We ran HSE on Ba2AuScO6 (R-3m, no. 166) and found that its computed VBM–CBM gap is 3.67 eV.
We ran HSE on K2SrPaSe4 (P2/m, no. 10) and found that its computed VBM–CBM gap is 2.29 eV.
We ran r²SCAN+U on iron tetrafluoride (P212121, no. 19) and found that its computed VBM–CBM gap is 1.68 eV.
We ran HSE on Li2PbMgO4 (I-4m2, no. 119) and found that its computed VBM–CBM gap is 2.53 eV.
We ran r²SCAN+rVV10 on Fr2NaScI6 (Fm-3m, no. 225) and found that its computed VBM–CBM gap is 2.56 eV.
We ran HSE on Li2BaPtCl8 (P-1, no. 2) and found that its computed VBM–CBM gap is 2.69 eV.
When CsNaSb (I4/mmm, no. 139) is calculated with HSE, the computed VBM–CBM gap is 0.48 eV.
We ran HSE on TlAlGeS3 (P21/m, no. 11) and found that its computed VBM–CBM gap is 1.11 eV.
When Na5VO5 (Pbcm) is calculated with HSE, the computed VBM–CBM gap is 3.67 eV.
When Rb2KPuO5 (Immm, no. 71) is calculated with r²SCAN+U, the computed VBM–CBM gap is 2.03 eV.
We ran HSE on NbIBrCl2 (Immm, no. 71) and found that its computed VBM–CBM gap is 1.96 eV.
When tellurium (Pm-3m, no. 221) is calculated with HSE, the computed VBM–CBM gap is 0.00 eV. Experiment gives Te (P3121) a band gap of 0.33 eV (298 K).
We ran HSE on La2NiPdSb2 (P-6m2, no. 187) and found that its computed VBM–CBM gap is 0.00 eV.
We ran HSE on Na2MnSe2S (C2/m, no. 12) and found that its computed VBM–CBM gap is 0.89 eV.
When Cs2YInI6 (Fm-3m, no. 225) is calculated with HSE, the computed VBM–CBM gap is 2.94 eV.
We ran r²SCAN+rVV10 on PbIn2UCl8 (P2/m, no. 10) and found that its computed VBM–CBM gap is 0.96 eV.